Calculated properties

Formula  Space group  Case  Theory  Result
orthorhombic CoRh₂IrO₈  Cmmm, no. 65  -  PBEsol+DMFT  largest paramagnetic-state d-shell local moment at long times 0.195 μB; largest instantaneous d-shell magnetic moment 1.256 μB
LiNbO3-type zinc metastannate  -  Pd atom occupying a Sn lattice site, 1 in 8  PBEsol+DMFT  largest paramagnetic-state d-shell local moment at long times 0.036 μB; largest instantaneous d-shell magnetic moment 1.103 μB
Cs2MnCl4  C2/m  -  PBEsol+DMFT  largest paramagnetic-state d-shell local moment at long times 4.864 μB; largest instantaneous d-shell magnetic moment 4.878 μB
half-Heusler PtTiGe  -  Cr atom occupying a Ge lattice site, 1 in 8  PBEsol+DMFT  largest paramagnetic-state d-shell local moment at long times 3.985 μB; largest instantaneous d-shell magnetic moment 4.137 μB
L12 Pt₃Co  -  Ta atom occupying a Pt lattice site, 1 in 24  PBEsol+DMFT  largest paramagnetic-state d-shell local moment at long times 1.726 μB; largest instantaneous d-shell magnetic moment 1.949 μB
(010)-oriented orthorhombic GaFe₂Mn surface  Immm, no. 71  8.0 Å film  PBEsol+DMFT  largest paramagnetic-state d-shell local moment at long times 3.685 μB; largest instantaneous d-shell magnetic moment 3.812 μB
Mn2Fe9Pt  P2/m  -  PBEsol+DMFT  largest paramagnetic-state d-shell local moment at long times 2.101 μB; largest instantaneous d-shell magnetic moment 2.775 μB
C15 Co₂Y  -  Ta atom occupying an Y lattice site, 1 in 8  PBEsol+DMFT  largest paramagnetic-state d-shell local moment at long times 0.391 μB; largest instantaneous d-shell magnetic moment 1.510 μB
BaRh2P2  I4/mmm  Ir substituting for Rh, 1 in 10  PBEsol+DMFT  largest paramagnetic-state d-shell local moment at long times 0.079 μB; largest instantaneous d-shell magnetic moment 1.205 μB
Cd3Zn4O7  Cm  Mn substituting for Zn (site 3 of 4), 1 in 12  PBEsol+DMFT  largest paramagnetic-state d-shell local moment at long times 4.810 μB; largest instantaneous d-shell magnetic moment 4.829 μB
orthorhombic Os₂FeZrB₂  Cmmm, no. 65  -  PBEsol+DMFT  largest paramagnetic-state d-shell local moment at long times 0.918 μB; largest instantaneous d-shell magnetic moment 1.903 μB; quasiparticle mass renormalisation 1.690
tetragonal AlGaNi₂Co₂Ti₂  P4̄m2, no. 115  neutral Al vacancy, 32-atom cell  PBEsol+DMFT  largest paramagnetic-state d-shell local moment at long times 0.458 μB; largest instantaneous d-shell magnetic moment 1.597 μB